DFT results

At the transition-state theory on r²SCAN+rVV10 level, the reaction O-H* + Hf(OiPr)4 → O-Hf(OiPr)3* + iPrOH (Hf(OiPr)4 = tetraisopropoxohafnium) at a full inhibitor layer of bis(dimethylamino)dimethylsilane (bound by SiMe2(NMe2)2 + H* → SiC4H12N* + C2H7N; 1.7 per nm²) on amorphous HfO$_{2}$ surface bearing 6.7 OH groups per nm² (1.19 nm² supercell, gas pressure 10 Pa) (remark: not checked against measurements; a surface atom is drawn up, over an unknown barrier; crowded by its periodic images; from a constrained structure, not a true saddle; one patch of a glass that a learned potential made; the top may be a constrained point on the way into the layer; with estimated vibrations) shows an activation energy for reaction out of the adsorbed state from the Arrhenius equation at 250 °C of 1.29 eV, a log10 of the attempt frequency for reaction from the adsorbed state in s⁻¹ at 250 °C of 11.3 and a base-10 logarithm of the unimolecular rate constant from the adsorbed state in s⁻¹ at 250 °C of -1.2.
According to r²SCAN+rVV10, the reaction NiCp2 → Ni(C5H5)* + C5H5* (NiCp2 = bis(cyclopentadienyl)nickel) on bare TiN(100) (1.16 nm² cell) (remark: this method missed its lab check on barriers; from a constrained structure, not a true saddle) has a saddle-point energy relative to the isolated reactants of -1.39 eV.
According to optB88-vdW//r²SCAN+rVV10, the reaction Mo(PhEt)(PhEt·H)* + H2 → Mo(PhEt·H)(H2)* + PhEt (with the co-reactant's H-H bond parted) on methylated amorphous SiO2 (a model of SiOCH), with 2.8 Si-CH3 and 1.4 OH per nm², carrying the product of O-H* + Mo(PhEt)2 → O-Mo(PhEt)(PhEt·H)* (1.45 nm² periodic slab model) (remark: not checked against measurements; one patch of a glass that a learned potential made; the precursor's own reaction is doubtful; the slab may have a lower form) has a reaction energy to the adsorbed products, relative to the separated reactants of -0.10 eV, a net reaction energy with reactants and products at infinite separation of 0.64 eV and a desorption energy of the gaseous by-product of 0.74 eV.